Computed values

We ran PET-OMat-S (machine-learned potential) on ZrSiC2 [P3m1] (biaxially strained by -0.8% in the (0001) plane) and found that its energy relative to the unstrained cell is 1.760 meV/atom and its mean in-plane stress, positive in tension is -2.652 GPa.
When marcasite-type ruthenium ditelluride [Pnnm] (uniaxial strain ∥ [100]: +1.2%) is calculated with GGA-PBE, the energy relative to the unstrained cell is 1.292 meV/atom and the uniaxial stress, positive in tension is 1.490 GPa.